Simulation summary

Within RPBE ΔSCF on r2SCAN+rVV10 geometries, an O atom (in ClMoO; bonded to Mo, and to 3 Mo of the surface) of reacted MoOCl4 (split into ClMoO (on Mo) and 3 × Cl (on Mo)) on adsorbate-free Mo (110) facet (adsorption density 0.89 nm⁻²) (remark: not checked against measurements; other products may be lower) is found to have a core-level O 1s binding-energy shift (relative to O bonded to Mo in gaseous MoOCl4, after adding the adsorbate-free surface's work function) of -3.61 eV.
gaseous Cu(nacnac)(CO) (name: carbonyl(N,N'-dimethyl-2,4-pentanediiminato)copper) was studied in ωB97M-V//ωB97X-D3(BJ) (remark: more diffuse functions might bind the anion more; the ion is at best metastable), where its C 2p share of the extra electron's orbital in the relaxed anion equals 62 %, its O 2p share of the extra electron's orbital in the relaxed anion equals 20 %, its Cu 3d share of the extra electron's orbital in the relaxed anion equals 4 %, its share of the extra electron's orbital in the relaxed anion that lies outside the free atoms' occupied shells equals 15 % and its root-mean-square radius of the extra electron's orbital in the relaxed anion equals 2.1 Å.
A sodium dopant on a silicon site in 4H-carborundum (space group No. 186) (4H, Si(k) site, neutral charge state, 3 unpaired electrons, defect concentration 1×10²⁰ cm⁻³, 300 K, RTA) was studied in r2SCAN + T-matrix and Boltzmann transport (remark: this method missed its lab check; leaves out scattering by the defect's spin or reorientation; the change in the bonds probably reaches beyond the atoms calculated), where its phonon frequency (below which 50% of the heat is carried) equals 2.6 THz and its phonon mean free path (below which 50% of the heat is carried) equals 1500 nm.
A complex of the oxygen self-interstitial and a hafnium dopant on an indium site in indium gallium zinc oxide (space group No. 10) (Ga and Zn ordered in rows, charge 0, spin 1/2, on the In site with 6 O at a mean 2.19 Å, about Cs symmetry, nucleus: In with 6 O at 2.13 to 2.28 Å, 3.04 Å from the atom with the most spin, mean of 2 alike) was studied in r2SCAN on HSE06 geometries (remark: this charge is never the stable one; the isotropic part lacks core polarization), where its isotropic ¹¹⁵In hyperfine coupling a equals -12.1 MHz and its axial ¹¹⁵In hyperfine coupling b (A∥ = a + 2b) equals -0.25 MHz.
the aqueous conversion of [HfF3(H2O)5]⁺ (dodecahedral, singlet) to [HfF3(H2O)4]⁺ (capped trigonal prismatic, singlet) (any H2O consumed or released counted as liquid water) was studied in r2SCAN-D4/SMD//B3LYP-D4 with no outer waters (remark: not checked against measurements; a structure keeps a stray imaginary mode), where its standard Gibbs energy change at 25 °C equals 3.7 kJ/mol.
Within HSE06 on r2SCAN geometries, an O atom (neighbours Ga at 1.86 Å (which has 4 O), Zn at 1.96 Å (4 O), In at 2.15 Å (5 O), Zn at 2.29 Å (4 O); 2.83 Å from the defect) at an O vacancy (charge +2; the missing O was bonded to 1 In, 1 Ga and 2 Zn; nearest metals In at 2.2 Å, Zn at 2.6 Å, Zn at 2.8 Å, Ga at 2.9 Å and Zn at 3.0 Å) in amorphous In-Ga-Zn-O (In:Ga:Zn = 5:1:6) (remark: such values missed their lab check; a learned potential made the glass; the structure isn't a minimum in HSE06) is found to have a quadrupole coupling C_Q of ¹⁷O of 4.78 MHz and a field-gradient asymmetry η of 0.74.
A complex of a nitrogen dopant on an oxygen site and a nitrogen dopant on an oxygen site in α-quartz silicon(IV) oxide (charge +1, spin 1/2, about C1 symmetry, nucleus: O with 2 Si at 1.60 to 1.62 Å, 2.74 Å from the atom with the most spin) was studied in hybrid DFT (HSE06), where its principal ¹⁷O hyperfine value (smallest in size) equals -0.03 MHz, its principal ¹⁷O hyperfine value (middle in size) equals -0.10 MHz, its principal ¹⁷O hyperfine value (largest in size) equals -11.7 MHz and its core-polarization part of the isotropic ¹⁷O hyperfine coupling equals 2.95 MHz.
Randomly placed O atoms on N sites in TiN (space group Fm-3m) (5.8 per 100 lattice sites, or 12% of the N sites, atoms at rest, averaged over directions) was studied in r2SCAN + Kubo-Greenwood on PBEsol geometries (remark: not checked against measurements), where its residual resistivity equals 24.2 μΩ cm and its residual resistivity per defect concentration equals 4.2 μΩ cm per % of sites.
antiperovskite La3InN (space group Pm-3m) (r2SCAN structure) was studied in hybrid DFT (HSE06) (remark: without dispersion, so weakly bound layers or chains may lie too far apart), where its product ρλ of resistivity and mean free path (constant mean free path) equals 26.4 ×10⁻¹⁶ Ω m².
Within DFT (r2SCAN), the Σ13 (510)/[001] symmetric tilt boundary in a bcc tungsten bicrystal is found to have a radius of the largest interstitial hole, to the nearest nucleus of 2.35 Å.
Within optB88-vdW//rev-vdW-DF2, Ru(10-11): cyclo[CCHCH(O)CHCH]* → cyclo[CCCH(O)CHCH]* + H* (remark: not checked against measurements) is found to have a reaction energy (each species adsorbed separately) of 0.30 eV.
O2 as a molecular interstitial in an amorphous oxide with cation composition In:Ga = 3:1 (at a site next to a void, relaxing in charge state 0 to triplet O2 with one O not bonded to any metal and the other bonded to In at 2.49 Å, Fermi level at the CBM, relative to O2 gas) was studied in DFT (r2SCAN) (remark: a learned potential made the glass; not checked against measurements, and a related check on crystals missed; without dispersion; one site in one model), where its formation energy (charge 0) equals 0.70 eV and its formation energy (charge -2) equals 0.85 eV.
Within PBE0-D3(BJ), gaseous SiHEt3 is found to have a Si-H distance (centre to ligand) of 1.497 Å, a Si-C distance (centre to ligand) of 1.881 Å, an intrinsic atomic orbital charge on the central Si of 0.98 e and a Bader charge on the central Si of 2.78 e.
Within CCSD(T)//PBE0-D3(BJ), the gas-phase reaction [BMe2(OiPr)]2 → 2 BMe2(OiPr) (remark: not checked against measurements; the dimer is a loose pair) is found to have a dissociation enthalpy at 298 K of 18.4 kJ/mol.
A complex of antisite silicon on the nitrogen sublattice and a magnesium dopant on a silicon site in beta-trisilicon tetranitride (charge -2, C1 but nearly Cs symmetry, atom: the defect's Mg, with 4 N and 1 Si as neighbours) was studied in DFT (r2SCAN) (remark: further local modes may be missing), where its single-atom (Einstein) wavenumber (stiffest axis, with all other atoms held) equals 545 cm-1, its single-atom (Einstein) wavenumber (middle axis, with all other atoms held) equals 481 cm-1 and its single-atom (Einstein) wavenumber (softest axis, with all other atoms held) equals 290 cm-1.
Within PW6B95-D3(BJ)//ωB97X-V, gaseous MoCp(CO)(NO) is found to have an energy of the triplet relative to the singlet of 25.8 kJ/mol.